DFT results

r2SCAN run on glassy In₂O₃, O atom (bonded to 4 In; 3.92 Å from the defect) at an O vacancy holding two H (charge +2; as one H on metal and a hydroxyl; the missing O was bonded to 4 In; nearest metals In at 2.1 Å, In at 2.1 Å, In at 2.4 Å, In at 2.6 Å and In at 3.5 Å) (remark: such values missed their lab check; a learned potential made the glass) finished: ¹⁷O quadrupolar coupling constant C_Q = -1.73 MHz, asymmetry parameter η of the electric field gradient tensor = 0.36
HSE06 on r²SCAN geometries run on amorphous Ga-Zn oxide (Ga:Zn = 1:5), O atom (bonded to 1 Ga and 2 Zn; 2.90 Å from the defect) at an O vacancy (charge 0; the missing O was bonded to 2 Ga and 1 Zn; nearest metals Ga at 1.3 Å, Ga at 1.5 Å, Zn at 2.6 Å, Zn at 3.1 Å and Zn at 3.1 Å) (remark: such values missed their lab check; a learned potential made the glass) finished: ¹⁷O quadrupolar coupling constant C_Q = 4.12 MHz
HSE06 on r²SCAN geometries run on amorphous indium gallium zinc oxide with an atomic ratio of In:Ga:Zn = 1:3:6, O atom (bonded to 4 Zn; 3.35 Å from the defect) at an O vacancy holding one H (charge -1; as H on metal; the missing O was bonded to 1 In, 1 Ga and 2 Zn; nearest metals Zn at 1.5 Å, Ga at 1.7 Å, Zn at 2.0 Å, In at 2.6 Å and Ga at 3.5 Å) (remark: such values missed their lab check; a learned potential made the glass; metals trap two of the electrons, and in HSE06 such forms are almost never as stable as charge +1) finished: ¹⁷O quadrupolar coupling constant C_Q = 1.57 MHz
HSE06 on r²SCAN geometries run on amorphous indium gallium zinc oxide with an atomic ratio of In:Ga:Zn = 2:1:3, O atom (of a hydroxyl; neighbours Zn at 2.05 Å (which has 5 O), Zn at 2.09 Å (5 O), In at 2.27 Å (6 O); H at 1.014 Å; 1.01 Å from the defect) at interstitial H (charge -1; as a hydroxyl; nearest metals Zn at 2.2 Å, In at 2.4 Å, In at 2.6 Å, Zn at 2.7 Å and Zn at 2.8 Å) (remark: such values missed their lab check; a learned potential made the glass; it may ionize in a larger cell; metals trap two of the electrons, and in HSE06 such forms are almost never as stable as charge +1) finished: ¹⁷O quadrupolar coupling constant C_Q = -3.89 MHz, asymmetry parameter η of the electric field gradient tensor = 0.27
LAK on r²SCAN geometries run on gallium zinc oxide (amorphous, 2 Ga per 1 Zn), O atom (bonded to 2 Ga and 2 Zn; 3.40 Å from the defect) at an O vacancy with one H 2.3 Å away (charge -1; as H on metal; the missing O was bonded to 2 Ga and 1 Zn; the metals nearest to the vacant site are Zn at 1.2 Å, Ga at 1.7 Å, Ga at 2.5 Å, Ga at 3.0 Å and Ga at 3.1 Å) (remark: such values missed their lab check; a learned potential made the glass; metals trap two of the electrons) finished: ¹⁷O quadrupolar coupling constant C_Q = -2.83 MHz
LAK on r²SCAN geometries run on indium gallium oxide (amorphous, 1 In per 1 Ga), O atom (bonded to 3 Ga; 2.76 Å from the defect) at interstitial H (charge -1; as H on metal; nearest metals In at 1.8 Å, In at 2.1 Å, Ga at 2.7 Å, In at 3.2 Å and Ga at 3.4 Å) (remark: such values missed their lab check; a learned potential made the glass; usually not the lowest form at this charge; includes a lasting rearrangement of the glass) finished: ¹⁷O quadrupolar coupling constant C_Q = 5.70 MHz
LAK on r²SCAN geometries run on gallium zinc oxide (amorphous, 1 Ga per 1 Zn), O atom (bonded to 4 Zn; 3.30 Å from the defect) at interstitial H (charge -1; as H on metal; nearest metals Ga at 1.6 Å, Ga at 2.5 Å, Zn at 2.7 Å, Ga at 2.8 Å and Zn at 3.0 Å) (remark: such values missed their lab check; a learned potential made the glass; usually not the lowest form at this charge; includes a lasting rearrangement of the glass) finished: ¹⁷O quadrupolar coupling constant C_Q = 1.52 MHz
HSE06 on r²SCAN geometries run on amorphous indium gallium zinc oxide with an atomic ratio of In:Ga:Zn = 1:4:1, O atom (bonded to 1 In and 2 Ga at 1.86 to 2.11 Å), quenched structure 7, no defects (remark: such values missed their lab check; a learned potential made the glass) finished: ¹⁷O quadrupolar coupling constant C_Q = 5.79 MHz